Computed values

We ran r2SCAN+rVV10, averaged at 300 K on Ga2InSSe2 (P1) and found that its average effective mass of holes is 0.41 m₀.